Calculated properties

rVV10 gives iron sulfide (FeS) (P4/nmm) (-2% uniaxial strain parallel to [100]) a frequency of the lowest Γ-point optical mode (negative values denote imaginary frequencies) of 242.3 1/cm.
hybrid DFT (HSE06) predicts that WPt₂Ni intermetallic (I4/mmm) (in the unit cell of WRu₂Ni) has a frequency of the lowest Γ-point optical mode (negative values denote imaginary frequencies) of 134.2 1/cm.
hybrid DFT (HSE06) predicts that Co₂NiAl₃ intermetallic (P4/mmm) has a frequency of the lowest Γ-point optical mode (negative values denote imaginary frequencies) of 171.4 1/cm.
DFT (r2SCAN) predicts that PbCd₂SrTeSe₃ (Pm) has a frequency of the lowest Γ-point optical mode (negative values denote imaginary frequencies) of 32.62 1/cm.